DFT results

r²SCAN+rVV10 gives AgPb$_2$NpS$_5$ (Cmc2$_1$, no. 36) a magnetic moment per atom of 0.2 μB/atom.
r²SCAN gives Ba$_4$GeSb (C2/c, no. 15) a worst-axis ρ$_{0λ}$ of 184 ×10⁻¹⁶ Ω m² and a spin polarization P of the electric current of -33 %.
r²SCAN gives Yb$_2$BeSi$_3$ (Fmmm, no. 69) an Yb 5d partial density of states at the Fermi level per eV per Yb atom of 0.45, an Yb 4f partial density of states at the Fermi level per eV per Yb atom of 0.81 and a Si 3p partial density of states at the Fermi level per eV per Si atom of 0.14.
r²SCAN gives Zr2WZn (P4/mmm) a Zr–W nearest-neighbor distance of 2.87 Å and a Zr–Zn nearest-neighbor distance of 2.93 Å.
r²SCAN gives Y$_2$NiIr$_4$Ga$_3$ (P$\bar{4}$m2, no. 115) a magnetic moment per atom of 0.1 μB/atom.
r²SCAN gives TlPuSbO$_6$ (Cm, no. 8) a b-axis hole effective mass of 6.9 m_0 and a hole effective mass m$_h$* at 20° from the (001) normal of 13 m_0.
r²SCAN gives Am$_2$PN$_4$ (Pnma, no. 62) a density of states at the Fermi level of 0.55 per eV per atom.
r²SCAN predicts that Fe$_5$Co (Cmmm, no. 65) has an average Fe Bader charge of 0.05 e and an average Co Bader charge of -0.26 e.